Within GGA-PBEsol, vanadium digermanide (Fddd, #70) is found to have a ΔE_f of -0.24 eV per atom.